gaseous AlH(tBu), name: (tert-butyl)hydridoaluminium by B2GP-PLYP-D3(BJ)//ωB97X-D3(BJ) → ionization energy (adiabatic) 6.34 eV
ZrN [Fm-3m], Ru migration by the vacancy mechanism, on Zr's site, paired with a vacancy of Zr, rich limits set by the pure elements or spontaneous vacancies, ignoring other compounds by PBEsol on r2SCAN geometries (remark: the same calculation in r2SCAN missed its lab check; a lower path may be missing; diffusion in real samples may be far faster) → activation energy of diffusion with equilibrium vacancies, Zr-rich 5.57 eV, activation energy of diffusion with equilibrium vacancies, N-rich 2.60 eV